Calculated properties

A surface Si atom (bonded to 3 O, and to F of the adsorbate; 1.2 Å below the adsorbate-free surface's top heavy atom) beside reacted F2 (split into 2 × F (on Si)) on dehydrated amorphous SiO<sub>2</sub> surface exposing strained silicon atoms and bearing 1.4 free OH groups per square nanometer (surface coverage 0.69 nm⁻²) was studied in r2SCAN+rVV10 (remark: one small patch, and a learned potential made the glass; the surface is metastable, as it has a lower form; other products may be lower), where its minimum Si–O bond length equals 1.61 Å, its longest Si-O bond distance equals 1.66 Å and its Si–F(ads) bond length equals 1.57 Å.